Simulation summary

When a surface Ni atom (bonded to 4 Si, and to C of the adsorbate; 0.3 Å above the adsorbate-free surface's top heavy atom; one of 2 alike) beside intact adsorbed W(CO)6 on clean NiSi(010) surface (indexed in Pnma with b as the shortest axis) (coverage = 0.89/nm2) is calculated with RPBE ΔSCF on r²SCAN+rVV10 geometries (remark: its lab check passed, but had no case like this; the thin slab distorts; the surface is metastable, as it has a lower form; a bond of the surface opens), the Ni 2p3/2 binding energy shift relative to the substrate peak is -0.33 eV.